## Ga3PtRu2 [P4/mmm]
PET-OMAD-S (machine-learned potential) results
shear modulus (Hill average): 70.39 GPa
Young's modulus (Hill average): 188.6 GPa
elastic constant C11: 260.0 GPa
elastic constant C12: 177.6 GPa
elastic constant C13: 144.7 GPa
elastic constant C33: 309.7 GPa

## Cu3W3MoYO12 [R-3]
DFT-PBEsol results
remark: doubtful: differences from other cells or methods may come from unequal k-meshes, smearings or other settings
largest spin moment on one atom: 0.950 μB

## Mo2Ti2C3 [R-3m], boron incorporated on the carbon sublattice (next to 6 Ti), 1 of 12 replaced
DFT-HSE06 results
density of states within about 0.4 eV of the Fermi level: 0.244 states/eV per atom

## Pt5Al [Cmmm], Co substituting for Pt (site 1 of 3), 1 in 30
HISS results
density of states within about 0.4 eV of the Fermi level: 0.395 states/eV per atom
spin polarisation near the Fermi level: -1.42 %
net spin moment of the cell: 8.411 μB
largest spin moment on one atom: 2.489 μB